DFT results

orthorhombic NbTiMo4 (space group Cmmm) | PBEsol+DMFT | theoretical E_gap 0.00 eV
orthorhombic ZrPtZnIn (space group Imm2) | HSE06 | theoretical E_gap 0.00 eV
monoclinic GaAl4BAs6 (space group Cm) | PBEsol+D3(BJ) | theoretical E_gap 0.59 eV
cubic Nb6RuIr (space group Pm-3) | HSE06 | theoretical E_gap 0.00 eV
rhombohedral CaBi2ZrO6 (space group R-3) | vdW-DF-cx+U+SOC | theoretical E_gap 2.33 eV
beta-bismuth tetratitanate, (001) biaxial strain, ε = -2% | LDA+U | theoretical E_gap 2.40 eV [experimental value: unstrained Bi2Ti4O11 (monoclinic, C2/c): optical gap 3.24 eV (powder, UV-Vis diffuse reflectance)]
tetragonal InSn (space group P4/mmm), external pressure of 4 GPa | HSE06 | theoretical E_gap 0.00 eV [experimental value: InSn (phase not stated) at ambient pressure: band gap 0 eV (a metal, no gap)]
monoclinic vanadium tetraphosphide (space group C2/c), -2.4% (100) biaxial strain, out-of-plane dimension fixed | MS1 | theoretical E_gap 0.00 eV
triclinic ZnCdSn2P3Sb (space group P1), lattice fixed to that of MgZnSn2P3Sb | LDA | theoretical E_gap 0.29 eV
tetragonal Y6Zn2AlIn3 (space group I4mm) | AM05 | theoretical E_gap 0.00 eV
cubic SrLaAgSn (space group F-43m) | HSE06 | theoretical E_gap 0.00 eV
trigonal Ge3S2Se4 (space group P-3m1) | r2SCAN+D3(BJ) (remark: doubtful: the gap is so narrow that the bands may be crossed or inverted) | theoretical E_gap 0.07 eV
rhombohedral ZnAg (space group R-3m) | BEEF-vdW | theoretical E_gap 0.00 eV [experimental value: ZnAg (phase not stated): band gap 0 eV (metallic, no gap)]
orthorhombic MgB2C2 (space group Pnnm) | PBEsol | theoretical E_gap 1.20 eV
zincblende zinc(II) selenide | GW (G0W0@HSE06) | theoretical E_gap 2.92 eV [experimental value: band gap 2.6 eV (0 K)]
NaS (space group C2/m) | HSE06 | theoretical E_gap 2.51 eV
M'-gadolinium tantalate | r2SCAN0 | theoretical E_gap 6.84 eV
tetragonal In2Ga2AlAs5 (space group I-4m2), (001) biaxial strain, ε = +0.8% | WC | theoretical E_gap 0.24 eV
trigonal Na2SrO2 (space group P-3m1) | B3PW91 | theoretical E_gap 4.60 eV
double perovskite strontium aluminum niobate | LDA | theoretical E_gap 3.15 eV
tetragonal V3Mo2Ru (space group P4/mmm) | MS0 | theoretical E_gap 0.00 eV
tetragonal KInTe2 (space group I4/mcm), lattice fixed to that of TlInTe2 | r2SCAN | theoretical E_gap 1.34 eV
Al3BN2P2 (space group Cm) | PBEsol | theoretical E_gap 0.30 eV
hexagonal rhenium diboride (space group P6_3/mmc) | HSE06 | theoretical E_gap 0.00 eV
Cu3Si (space group Pm-3m), on the lattice of Cu3Ge | HSE06 | theoretical E_gap 0.00 eV
tetragonal Al2CS (space group P-4m2), sheared by +4.5% between the [001] and [110] axes | r2SCAN | theoretical E_gap 0.69 eV
hexagonal MgZnSSe (space group P6_3mc), external pressure of 1 GPa | PBEsol | theoretical E_gap 1.97 eV
VPd (space group P4/nmm) | SCAN | theoretical E_gap 0.00 eV
KSnSe3 (space group P-1) | DD-r2SCANH | theoretical E_gap 2.22 eV
ScCdInO4 (space group R3m) | r2SCAN | theoretical E_gap 1.70 eV
monoclinic ZnAgGaTe3 (space group Cm) | DD-RSH-CAM | theoretical E_gap 1.07 eV
trigonal Al2B (space group P-3m1) | HSE06+D3(BJ) | theoretical E_gap 0.00 eV